[r²SCAN+rVV10 with HSE06 band edges] Sr3Sn2O7(100)/ZnGa2O4(100) interface: hole barrier from Sr3Sn2O7 into ZnGa2O4 = 2.31 eV, electron barrier from ZnGa2O4 into Sr3Sn2O7 = 2.03 eV